At the r2SCAN+D3(BJ)-ATM level, a neutral molybdenum monovacancy ($\mathrm{V_{Mo}}$) in MoPt$_{9}$Cu$_{2}$ (P4/mmm) (48-atom supercell, elemental reference states) shows a formation energy of 1.31 eV. According to DFT-PBEsol, a neutral zinc monovacancy ($\mathrm{V_{Zn}}$) in ZrZnGa$_{2}$ (P4/mmm) (32-atom supercell, elemental reference states) (remark: doubtful) has a formation energy of 0.87 eV. At the LDA+SOC level, YCuC (P4$_{2}$/mmc) shows a density of states within about 0.4 eV of the Fermi level of 0.393 states/eV per atom. At the MACE-MPA-0+D3(BJ) (machine-learned potential) level, zinc substituting for gallium ($\mathrm{Zn_{Ga}}$) (site 1 of 2) in In$_{3}$Ga$_{2}$Al$_{3}$As$_{8}$ (Cm) (1 in every 6 substituted) shows a substitution energy of 0.49 eV.